DFT results

Within DFT (r2SCAN), Ga4TiO8 (space group C2/m) (at 300 K) is found to have an a-axis lattice thermal conductivity of 5.0 W/(m K), a lattice thermal conductivity κl in the b direction of 17 W/(m K) and a lattice thermal conductivity κl in the c direction of 6.5 W/(m K).
MnBr2 (space group P-3m1, #164) (at 300 K) was studied in r2SCAN+U+rVV10, where its phonon thermal conductivity (κph) equals 2.8 W/(m K), its lattice thermal conductivity κ_pure of isotopically pure material equals 2.8 W/(m K), its κL at 100 nm grain size equals 2.2 W/(m K), its lattice component of thermal diffusivity equals 1.9 mm²/s, its ρc_v equals 1.49 MJ/(m³ K) and its heat-capacity-weighted anharmonic phonon linewidth as a percentage of frequency equals 3.5.
Ga4BaSb2O12 (space group I4/m, #87) (at 300 K) was studied in DFT (r2SCAN), where its phonon thermal conductivity (κph) equals 5.6 W/(m K), its lattice thermal conductivity κ_pure of isotopically pure material equals 5.6 W/(m K), its κL at 100 nm grain size equals 3.8 W/(m K), its lattice component of thermal diffusivity equals 2.2 mm²/s, its ρc_v equals 2.55 MJ/(m³ K) and its heat-capacity-weighted anharmonic phonon linewidth as a percentage of frequency equals 1.6.
CuNi2IrO6 (space group R3) (at 600 K) was studied in r2SCAN+U (remark: metallic, and in good metals electrons carry most of the heat; the lattice part leaves out scattering by electrons, so may be too high), where its a-axis lattice thermal conductivity equals 4.2 W/(m K), its lattice thermal conductivity κl in the b direction equals 4.2 W/(m K) and its lattice thermal conductivity κl in the c direction equals 4.2 W/(m K).